Calculated properties

Task: estimate the LAK on r2SCAN geometries result for an O atom (bonded to 2 In and 1 Ga at 1.82 to 2.22 Å) in amorphous In-Ga-Zn oxide (In:Ga:Zn = 1:3:2) (defect-free, quenched sample 7) (remark: such values missed their lab check; a learned potential made the glass).
Answer: NQCC C_Q for ¹⁷O 4.50 MHz

Task: estimate the HSE06 on r2SCAN geometries result for an O atom (bonded to 2 Ga and 1 Zn; 2.71 Å from the defect) at interstitial H (charge -1; as H on metal; nearest metals Ga at 1.6 Å, Ga at 2.1 Å, Ga at 3.0 Å, Ga at 3.1 Å and Zn at 3.3 Å) in amorphous gallium zinc oxide with an atomic Ga:Zn ratio of 5:1 (remark: such values missed their lab check; a learned potential made the glass; usually not the lowest form at this charge; includes a lasting rearrangement of the glass).
Answer: NQCC C_Q for ¹⁷O 4.85 MHz

Task: estimate the LAK on r2SCAN geometries result for an O atom (bonded to 2 In, 1 Ga and 1 Zn at 1.98 to 2.20 Å) in non-crystalline InGaZnO$_{4}$ formed by cooling at 270 kelvin per picosecond (pristine, quenched model 1) (remark: such values missed their lab check; a learned potential made the glass).
Answer: NQCC C_Q for ¹⁷O 2.54 MHz

Q: What does HSE06 on r2SCAN geometries give for an O atom (bonded to 3 Ga; 3.18 Å from the defect) at an O vacancy holding two H (charge +2; as one H on metal and a hydroxyl; the missing O was bonded to 1 In and 2 Ga; nearest metals Ga at 1.6 Å, Ga at 2.0 Å, In at 2.6 Å, Ga at 3.2 Å and Ga at 3.3 Å) in amorphous In-Ga-Zn-O (In:Ga:Zn = 1:4:1) (remark: such values missed their lab check; a learned potential made the glass)?
A: The NQCC C_Q for ¹⁷O is 5.32 MHz.

Q: What does r²SCAN give for an O atom (bonded to 1 In, 2 Ga and 1 Zn; to 1 In and 2 Ga without the defect; 4.00 Å from the defect) at an O vacancy holding one H (charge -1; as H on metal; the missing O was bonded to 2 Ga and 1 Zn; nearest metals Ga at 1.6 Å, Zn at 2.0 Å, In at 3.0 Å, Zn at 3.2 Å and Zn at 3.4 Å) in amorphous In-Ga-Zn oxide (In:Ga:Zn = 1:1:2) (remark: such values missed their lab check; a learned potential made the glass; it may ionize in a larger cell; metals trap two of the electrons, and in HSE06 such forms are almost never as stable as charge +1; includes a lasting rearrangement of the glass; the sign means little, as η is near 1)?
A: The NQCC C_Q for ¹⁷O is -3.94 MHz and the η (EFG) is 0.98.

Task: estimate the LAK on r2SCAN geometries result for an O atom (bonded to 4 Zn at 1.93 to 2.07 Å) in amorphous indium zinc oxide with an atomic In:Zn ratio of 1:5 (pristine, quenched model 2) (remark: such values missed their lab check; a learned potential made the glass).
Answer: NQCC C_Q for ¹⁷O -1.36 MHz

Q: What does r²SCAN give for an O atom (bonded to 1 In and 2 Ga at 1.84 to 2.16 Å) in amorphous indium gallium oxide with an atomic In:Ga ratio of 3:1 (pristine, quenched model 2) (remark: such values missed their lab check; a learned potential made the glass)?
A: The NQCC C_Q for ¹⁷O is 5.33 MHz and the η (EFG) is 0.57.

Task: estimate the LAK on r2SCAN geometries result for an O atom (bonded to 1 In and 2 Ga at 1.83 to 2.21 Å) in amorphous In-Ga-Zn oxide (In:Ga:Zn = 3:1:1) (defect-free, quenched sample 3) (remark: such values missed their lab check; a learned potential made the glass).
Answer: NQCC C_Q for ¹⁷O 4.57 MHz

Q: What does HSE06 on r2SCAN geometries give for an O atom (bonded to 1 In, 1 Ga and 1 Zn at 1.84 to 2.08 Å) in amorphous In-Ga-Zn-O (In:Ga:Zn = 2:2:1) (pristine, quenched model 1) (remark: such values missed their lab check; a learned potential made the glass)?
A: The NQCC C_Q for ¹⁷O is 4.96 MHz.

Q: What does HSE06 on r2SCAN geometries give for an O atom (bonded to 1 In and 2 Ga; 3.70 Å from the defect) at interstitial H (charge +1; as a hydroxyl; nearest metals In at 2.7 Å, In at 2.7 Å, In at 2.9 Å, Ga at 2.9 Å and In at 3.0 Å) in amorphous In-Ga oxide (In:Ga = 1:1) (remark: such values missed their lab check; a learned potential made the glass)?
A: The NQCC C_Q for ¹⁷O is 6.56 MHz.

Task: estimate the HSE06 on r2SCAN geometries result for an O atom (bonded to 1 In, 1 Ga and 1 Zn; 3.92 Å from the defect) at interstitial H (charge +1; as a hydroxyl; nearest metals Ga at 2.4 Å, Zn at 2.5 Å, Zn at 2.6 Å, Zn at 3.1 Å and Ga at 3.2 Å) in amorphous In-Ga-Zn-O (In:Ga:Zn = 5:1:3) (remark: such values missed their lab check; a learned potential made the glass; includes a lasting rearrangement of the glass).
Answer: NQCC C_Q for ¹⁷O 5.07 MHz

Task: estimate the LAK on r2SCAN geometries result for an O atom (bonded to 2 In and 2 Zn at 1.93 to 2.37 Å) in amorphous indium zinc oxide with an atomic In:Zn ratio of 1:1 (pristine, quenched model 3) (remark: such values missed their lab check; a learned potential made the glass).
Answer: NQCC C_Q for ¹⁷O -1.52 MHz

Task: estimate the r²SCAN result for an O atom (bonded to 2 In, 1 Ga and 1 Zn; 2.79 Å from the defect) at an O vacancy holding two H (charge 0; as two H on metals; the missing O was bonded to 4 In; nearest metals In at 2.1 Å, In at 2.2 Å, In at 2.6 Å, In at 2.6 Å and In at 3.3 Å) in amorphous In-Ga-Zn-O (In:Ga:Zn = 4:2:3) (remark: such values missed their lab check; a learned potential made the glass).
Answer: NQCC C_Q for ¹⁷O -2.76 MHz and η (EFG) 0.73

Task: estimate the r²SCAN result for an O atom (bonded to 4 In at 2.10 to 2.24 Å) in amorphous In$_{2}$O$_{3}$ (a-In$_{2}$O$_{3}$) (pristine, quenched model 2) (remark: such values missed their lab check; a learned potential made the glass).
Answer: NQCC C_Q for ¹⁷O -2.62 MHz and η (EFG) 0.31

Q: What does HSE06 on r2SCAN geometries give for an O atom (bonded to 3 Ga; 3.88 Å from the defect) at interstitial H (charge +1; as a hydroxyl; nearest metals Ga at 2.4 Å, Ga at 2.5 Å, Ga at 2.6 Å, Ga at 2.7 Å and Ga at 3.2 Å) in amorphous Ga2O3 (remark: such values missed their lab check; a learned potential made the glass)?
A: The NQCC C_Q for ¹⁷O is 5.93 MHz.

Q: What does r²SCAN give for an O atom (bonded to 2 In and 2 Zn at 1.97 to 2.18 Å) in amorphous In-Ga-Zn-O (In:Ga:Zn = 5:1:6) (pristine, quenched model 2) (remark: such values missed their lab check; a learned potential made the glass)?
A: The NQCC C_Q for ¹⁷O is -1.47 MHz and the η (EFG) is 0.58.

Task: estimate the r²SCAN result for an O atom (bonded to 3 In and 1 Ga; 2.57 Å from the defect) at an O vacancy (charge +2; the missing O was bonded to 2 In and 2 Ga; nearest metals Ga at 2.0 Å, In at 2.4 Å, In at 3.0 Å, Ga at 3.1 Å and In at 3.3 Å) in amorphous indium gallium oxide with an atomic In:Ga ratio of 1:5 (remark: such values missed their lab check; a learned potential made the glass; includes a lasting rearrangement of the glass; the sign means little, as η is near 1).
Answer: NQCC C_Q for ¹⁷O -3.42 MHz and η (EFG) 0.99

Q: What does LAK on r2SCAN geometries give for an O atom (bonded to 3 In and 1 Zn; 2.45 Å from the defect) at an O vacancy (charge +2; the missing O was bonded to 3 In and 1 Zn; nearest metals Zn at 2.3 Å, In at 2.3 Å, In at 2.4 Å, In at 2.7 Å and Zn at 3.1 Å) in amorphous In-Ga-Zn-O (In:Ga:Zn = 10:1:1) (remark: such values missed their lab check; a learned potential made the glass)?
A: The NQCC C_Q for ¹⁷O is -3.85 MHz.

Q: What does LAK on r2SCAN geometries give for an O atom (bonded to 3 Ga; 3.68 Å from the defect) at an O vacancy holding two H (charge +2; as one H on metal and a hydroxyl; the missing O was bonded to 2 Ga and 2 Zn; nearest metals Ga at 1.8 Å, Zn at 2.6 Å, Zn at 2.9 Å, Ga at 3.0 Å and Zn at 3.1 Å) in amorphous gallium zinc oxide with an atomic Ga:Zn ratio of 1:1 (remark: such values missed their lab check; a learned potential made the glass)?
A: The NQCC C_Q for ¹⁷O is 5.10 MHz.

Q: What does LAK on r2SCAN geometries give for an O atom (bonded to 3 In; to 4 In without the defect; 2.21 Å from the defect) at an O vacancy (charge +2; the missing O was bonded to 2 In and 1 Ga; nearest metals In at 2.3 Å, Ga at 2.4 Å, In at 2.4 Å, In at 2.7 Å and Ga at 3.5 Å) in amorphous In-Ga-Zn oxide (In:Ga:Zn = 2:1:1) (remark: such values missed their lab check; a learned potential made the glass; includes a lasting rearrangement of the glass)?
A: The NQCC C_Q for ¹⁷O is 5.68 MHz.

Q: What does HSE06 on r2SCAN geometries give for an O atom (bonded to 3 In and 1 Ga; 2.58 Å from the defect) at interstitial H (charge -1; as a hydroxyl; nearest metals In at 2.4 Å, In at 2.5 Å, In at 2.6 Å, Ga at 2.8 Å and In at 3.1 Å) in amorphous In-Ga oxide (In:Ga = 2:1) (remark: such values missed their lab check; a learned potential made the glass; the structure isn't a minimum in HSE06; it may ionize in a larger cell; metals trap two of the electrons, and in HSE06 such forms are almost never as stable as charge +1)?
A: The NQCC C_Q for ¹⁷O is -2.27 MHz.

Task: estimate the HSE06 on r2SCAN geometries result for an O atom (neighbours Ga at 1.84 Å (which has 5 O), Zn at 1.91 Å (4 O), In at 2.13 Å (5 O); 2.62 Å from the defect) at interstitial H (charge -1; as H on metal; nearest metals Zn at 1.8 Å, In at 1.9 Å, Zn at 2.4 Å, In at 3.3 Å and Zn at 3.4 Å) in amorphous In-Ga-Zn-O (In:Ga:Zn = 2:1:2) (remark: such values missed their lab check; a learned potential made the glass; usually not the lowest form at this charge).
Answer: NQCC C_Q for ¹⁷O 4.25 MHz and η (EFG) 0.78

Q: What does LAK on r2SCAN geometries give for an O atom (bonded to 4 In; 3.88 Å from the defect) at an O vacancy holding two H (charge +2; as one H on metal and a hydroxyl; the missing O was bonded to 2 In and 2 Zn; nearest metals In at 2.0 Å, Zn at 2.1 Å, In at 2.7 Å, Zn at 3.3 Å and Zn at 3.4 Å) in amorphous In-Zn oxide (In:Zn = 2:1) (remark: such values missed their lab check; a learned potential made the glass; the sign means little, as η is near 1)?
A: The NQCC C_Q for ¹⁷O is -1.97 MHz.

Q: What does LAK on r2SCAN geometries give for an O atom (bonded to 1 In and 3 Zn at 1.91 to 2.16 Å) (the 3rd highest in coupling of 3 such) in amorphous indium zinc oxide with an atomic In:Zn ratio of 1:3 (pristine, quenched model 4) (remark: such values missed their lab check; a learned potential made the glass)?
A: The NQCC C_Q for ¹⁷O is -2.94 MHz.

Q: What does HSE06 on r2SCAN geometries give for an O atom (bonded to 1 In, 2 Ga and 1 Zn; 2.84 Å from the defect) at interstitial H (charge -1; as H on metal; nearest metals Zn at 1.7 Å, In at 2.0 Å, In at 2.6 Å, Zn at 3.0 Å and Ga at 3.1 Å) in amorphous In-Ga-Zn-O (In:Ga:Zn = 1:2:1) (remark: such values missed their lab check; a learned potential made the glass; usually not the lowest form at this charge)?
A: The NQCC C_Q for ¹⁷O is 3.80 MHz.